Simulation summary

the transition state of the gas-phase protolysis RuF5 + HN(CH3)2 → Ru(N(CH3)2)F4 + HF, doublet path by ωB97X-D3(BJ) (remark: spin-contaminated) => r(Ru–F) for the bond being broken 2.14 Å, breaking-bond Ru-F MBO 0.41, r(H–N) for the bond being broken 1.46 Å, breaking-bond H-N MBO 0.26, r(Ru–N) for the bond being formed 1.97 Å, Mayer bond order of the forming Ru-N bond 0.86
association complex formed by RuO(CH<sub>3</sub>)<sub>2</sub>F<sub>2</sub> and Al(CH<sub>3</sub>)<sub>3</sub> in the gas phase before they exchange ligands to yield RuO(CH<sub>3</sub>)<sub>3</sub>F and Al(CH<sub>3</sub>)<sub>2</sub>F, total electron spin 0 by ωB97X-D3(BJ) => scissile Ru–F bond distance 1.98 Å, Ru–F Mayer BO (bond cleaved in the reaction) 0.47, scissile Al–C bond distance 1.98 Å, Al–C Mayer BO (bond cleaved in the reaction) 0.99, ruthenium–carbon distance for the bond that the reaction forms 3.32 Å, MBO of the Ru–C bond that forms in the reaction 0.06